DFT results

VNi5In in P4/mmm by OFR2 -> N(E) within ~0.4 eV of EF 0.719 states/eV per atom
LaCoNi in #187, neutral Co-on-La antisite defect (Co(La)), 24-atom cell by PBEsol -> N(E) within ~0.4 eV of EF 1.303 states/eV per atom, spin polarisation of the electronic states near the Fermi level -27.65 %, total magnetic moment per cell 4.898 μ_B, maximum atom-resolved spin moment 2.005 μ_B
β-CoAl by r2SCAN+SOC -> N(E) within ~0.4 eV of EF 0.460 states/eV per atom
VMo3Ga2C2 in P3m1, neutral Ga-on-V antisite, 32-atom cell by r2SCAN+D3(BJ)+SOC -> N(E) within ~0.4 eV of EF 0.529 states/eV per atom
Mg3Sc3CuGe2 in P31m, Ga substituting for Ge, 1 in 6 by HSE06 -> N(E) within ~0.4 eV of EF 0.257 states/eV per atom